DFT results

Compound	Space group	System	Method	Electron affinity (EA) [eV]
AlGaInN3 (001) surface	P21, monoclinic	4.9 Å slab	GGA-PBEsol	4.58
scheelite-type silver perrhenate (001) surface	-	11.6 Å slab	GGA-PBE	5.19
GaInNAs (11-20) surface	R3m, rhombohedral	3.8 Å slab	GGA-PBE	3.74
Al2GaP3 (11-20) surface	P3m1, trigonal	3.9 Å slab	PBE0@PBE	3.17
BaTa2O6 (barium metatantalate)	Pbam, orthorhombic	(100) surface, 9.1 Å slab	HSE06@PBE	2.36
RhO2	P42/mnm	(001) surface, 6.2 Å film	GGA-PBEsol	5.45
ordered Ga0.75Al0.25N (11-20) surface	P3m1, trigonal	4.8 Å slab	HSE06@PBE	3.84
BiTlSeTe (11-20) surface	R3m, rhombohedral	8.7 Å slab	r2SCAN meta-GGA	3.64